Task: estimate the ωB97X-D3(BJ) result for the first-order saddle point on the gas-phase protolysis pathway from MoO2Cl2 + N2H4 to MoO2(NH2NH)Cl + HCl (singlet reaction channel).
Answer: interatomic distance R(H-Cl) of the incipient bond 1.87 Å and MBO(H···Cl) for the bond being formed 0.32

Q: What does ωB97X-D3(BJ) give for the gas-phase reaction C6H5NH2 + SiCl(OSiH3)3 → HCl + Si(OSiH3)3(NHC6H5) (second reactant: a molecular model of a chloride; surface modeled: silica)?
A: The H-Cl bond length in the first product (bond formed by the reaction) is 1.28 Å, the first-product Mayer bond order for the newly created H–Cl bond is 0.99, the interatomic distance R(Si-N) of the newly created bond in the second product is 1.71 Å, the BO_Mayer(Si–N) of the new bond in product 2 is 1.18 and the partial atomic charge (Hirshfeld) of the reaction-center Si in product 2 is 0.59 e.

Task: estimate the ωB97X-D3(BJ) result for the reactant complex of the gas-phase protolysis MoOCl4 + CH3CH(CH3)OH → MoO(CH3CH(CH3)O)Cl3 + HCl (singlet).
Answer: separation of the hydrogen and chlorine atoms between which the reaction forms a bond 2.77 Å and bond order (Mayer) of the H–Cl bond formed on going from reactants to products 0.00

Q: What does ωB97X-D3(BJ) give for the initial complex formed between TaCl5 and H2O2 in the gas phase before protolytic cleavage to Ta(OOH)Cl4 and HCl (singlet state)?
A: The separation of the hydrogen and chlorine atoms between which the reaction forms a bond is 2.28 Å and the bond order (Mayer) of the H–Cl bond formed on going from reactants to products is 0.07.

Task: estimate the ωB97X-D3(BJ) result for the transition state for the gas-phase reaction of MoCl5 with Si(OH)(OSiH3)3 to give Mo(OSi(OSiH3)3)Cl4 and HCl (doublet path; second reactant: a molecular model of a lone silanol; surface modeled: silica).
Answer: interatomic distance R(H-Cl) of the incipient bond 1.48 Å and MBO(H···Cl) for the bond being formed 0.59

Task: estimate the ωB97X-D3(BJ) result for the reactant complex of the gas-phase reaction HfCpCl3 + B(OH)(OSiH3)2 → Hf(OB(OSiH3)2)CpCl2 + HCl (singlet; second reactant: a molecular model of boron's hydroxyl; surface modeled: silica).
Answer: separation of the hydrogen and chlorine atoms between which the reaction forms a bond 2.43 Å and bond order (Mayer) of the H–Cl bond formed on going from reactants to products 0.05

Task: estimate the ωB97X-D3(BJ) result for an intermediate of the gas-phase protolysis PtCl2(CO)2 + CH3CH(CH3)OH → Pt(CH3CH(CH3)O)Cl(CO)2 + HCl (singlet, whose only reacting bonds are the old H-O and the new Pt-O).
Answer: separation of the hydrogen and chlorine atoms between which the reaction forms a bond 1.99 Å and bond order (Mayer) of the H–Cl bond formed on going from reactants to products 0.21

Task: estimate the ωB97X-D3(BJ) result for the gas-phase silylation TS for MoCl4 + SiH4 → Mo(SiH3)Cl3 + HCl (S = 1 pathway).
Answer: interatomic distance R(H-Cl) of the incipient bond 1.61 Å and MBO(H···Cl) for the bond being formed 0.38

Task: estimate the ωB97X-D3(BJ) result for the transition state of the gas-phase protolysis PtCl2(CO)2 + HCOOH → Pt(HCOO)Cl(CO)2 + HCl (singlet path).
Answer: interatomic distance R(H-Cl) of the incipient bond 1.80 Å and MBO(H···Cl) for the bond being formed 0.30

Task: estimate the ωB97X-D3(BJ) result for the transition state for HCl + Si(CH3)(OSiH3)3 → CH4 + SiCl(OSiH3)3 in the gas phase (singlet path; second reactant: a molecular model of a methyl; surface modeled: a low-k organosilicate).
Answer: d(H–Cl) of the breaking bond 1.90 Å, Mayer bond order (MBO) of the H–Cl bond being broken 0.25, d(Si–C) of the breaking bond 2.18 Å, Mayer bond order (MBO) of the Si–C bond being broken 0.52, interatomic distance R(H-C) of the incipient bond 1.19 Å and MBO(H···C) for the bond being formed 0.61

Q: What does ωB97X-D3(BJ) give for the reactant-side complex (MoO2Cl2 + C6H5OH → MoO2(OC6H5)Cl + HCl, gas phase) (singlet; second reactant: a molecular model of a phenolic hydroxyl; surface modeled: an oxidised carbon mask, or a resist)?
A: The separation of the hydrogen and chlorine atoms between which the reaction forms a bond is 2.66 Å and the bond order (Mayer) of the H–Cl bond formed on going from reactants to products is 0.00.

Q: What does ωB97X-D3(BJ) give for the initial complex formed between ScCl3 and H2O2 in the gas phase before protolytic cleavage to Sc(OOH)Cl2 and HCl (singlet state)?
A: The separation of the hydrogen and chlorine atoms between which the reaction forms a bond is 2.30 Å and the bond order (Mayer) of the H–Cl bond formed on going from reactants to products is 0.09.

Task: estimate the ωB97X-D3(BJ) result for the initial complex formed between NbCl5 and HCOOH in the gas phase before protolytic cleavage to Nb(HCOO)Cl4 and HCl (singlet state).
Answer: separation of the hydrogen and chlorine atoms between which the reaction forms a bond 2.09 Å and bond order (Mayer) of the H–Cl bond formed on going from reactants to products 0.14

Q: What does ωB97X-D3(BJ) give for the transition state of the gas-phase silylation TiCpCl3 + SiH4 → Ti(SiH3)CpCl2 + HCl (singlet path)?
A: The interatomic distance R(H-Cl) of the incipient bond is 1.36 Å and the MBO(H···Cl) for the bond being formed is 0.71.

Task: estimate the ωB97X-D3(BJ) result for the gas-phase addition WOCl4 + HCl → W(OH)Cl5.
Answer: internuclear distance R(H-Cl) of the ruptured bond in the reaction product 2.72 Å, Mayer's bond order for the ruptured hydrogen-chlorine bond in the reaction product 0.00, new W–Cl bond length in the product 2.33 Å, Mayer bond index for the W-Cl bond formed in the product 1.04, new H–O bond length in the product 0.97 Å and Mayer bond index for the H-O bond formed in the product 0.91

Task: estimate the ωB97X-D3(BJ) result for the transition state of the gas-phase reaction HfCpCl3 + Si(OH)2(OSiH3)2 → Hf(OSi(OH)(OSiH3)2)CpCl2 + HCl (singlet path; second reactant: a molecular model of a geminal silanol; surface modeled: silica).
Answer: interatomic distance R(H-Cl) of the incipient bond 1.38 Å and MBO(H···Cl) for the bond being formed 0.74

Q: What does ωB97X-D3(BJ) give for the prereactive complex (MoOCl4 + Si(OH)2(OSiH3)2 → MoO(OSi(OH)(OSiH3)2)Cl3 + HCl, gas phase) (singlet; second reactant: a molecular model of a geminal silanol; surface modeled: silica)?
A: The separation of the hydrogen and chlorine atoms between which the reaction forms a bond is 2.63 Å and the bond order (Mayer) of the H–Cl bond formed on going from reactants to products is 0.00.

Task: estimate the ωB97X-D3(BJ) result for the transition state of the gas-phase reaction HfCl4 + Si(OH)2(OSiH3)2 → Hf(OSi(OH)(OSiH3)2)Cl3 + HCl (singlet path; second reactant: a molecular model of a geminal silanol; surface modeled: silica) (remark: another of the model's groups binds in the highest saddle, which may lie too low).
Answer: interatomic distance R(H-Cl) of the incipient bond 1.41 Å and MBO(H···Cl) for the bond being formed 0.70

Task: estimate the ωB97X-D3(BJ) result for the entrance-channel complex of the gas-phase WCl5 + Si(OH)2(OSiH3)2 → W(OSi(OH)(OSiH3)2)Cl4 + HCl reaction (doublet; second reactant: a molecular model of a geminal silanol; surface modeled: silica).
Answer: separation of the hydrogen and chlorine atoms between which the reaction forms a bond 2.74 Å and bond order (Mayer) of the H–Cl bond formed on going from reactants to products 0.00

Q: What does ωB97X-D3(BJ) give for the gas-phase silylation TS for SiH2Cl2 + SiHCl3 → SiH2ClSiCl3 + HCl (singlet reaction channel)?
A: The interatomic distance R(H-Cl) of the incipient bond is 1.69 Å and the MBO(H···Cl) for the bond being formed is 0.30.

Q: What does ωB97X-D3(BJ) give for the gas-phase silylation TS for MoO2Cl2 + SiHCl3 → MoO2(SiCl3)Cl + HCl (singlet reaction channel)?
A: The interatomic distance R(H-Cl) of the incipient bond is 1.46 Å and the MBO(H···Cl) for the bond being formed is 0.54.

Q: What does ωB97X-D3(BJ) give for the reactant complex of the gas-phase silylation CuCl + SiH2Cl2 → Cu(SiHCl2) + HCl (singlet)?
A: The separation of the hydrogen and chlorine atoms between which the reaction forms a bond is 4.04 Å and the bond order (Mayer) of the H–Cl bond formed on going from reactants to products is 0.00.

Task: estimate the ωB97X-D3(BJ) result for the pre-reaction complex of the gas-phase protolysis PtCl2(CO)2 + CH3CH(CH3)OH → Pt(CH3CH(CH3)O)Cl(CO)2 + HCl (singlet state).
Answer: separation of the hydrogen and chlorine atoms between which the reaction forms a bond 2.62 Å and bond order (Mayer) of the H–Cl bond formed on going from reactants to products 0.04

Q: What does ωB97X-D3(BJ) give for TS(RuOF4 + HCl → Ru(OH)ClF4, gas-phase addition) (singlet reaction channel) (remark: a structure keeps a stray imaginary mode; spin-contaminated)?
A: The d(H–Cl) of the breaking bond is 1.65 Å, the Mayer bond order (MBO) of the H–Cl bond being broken is 0.40, the interatomic distance R(Ru-Cl) of the incipient bond is 2.46 Å, the MBO(Ru···Cl) for the bond being formed is 0.79, the interatomic distance R(H-O) of the incipient bond is 1.14 Å and the MBO(H···O) for the bond being formed is 0.52.